crystal & case & theory & remark & mean ICOHP of the intact back bonds to Pt before the modification (surface Pt bonded to 1 Cl of the added atoms) [eV] & mean ICOHP of the intact back bonds to Pt after the modification (surface Pt bonded to 1 Cl of the added atoms) [eV] \\
\hline
platinum (110) surface, bare before adsorption, with 6.9 × 10¹⁴ Cl atoms/cm² adsorbed & periodic surface cell, 0.87 nm² in area & r²SCAN+rVV10 & from a provisional projection; its electronic state is in doubt; r2SCAN+rVV10's magnetism here may be an artefact & -1.25 & -1.15 \\